According to r2SCAN, the As<sub>O</sub> defect in baddeleyite-type HfO<sub>2</sub> (3-fold Hf-coordinated O site, mean distance 2.08 Å, total magnetic moment 1 μB for q = 0 and 0 μB for q = -1) (remark: one charge is never the lowest (negative U); the host also self-traps holes; such energies were too low in their lab check) has a vertical emission energy if radiative (hole capture at charge -1) of 1.87 eV and a vertical photoionization energy (hole release from charge 0) of 3.63 eV.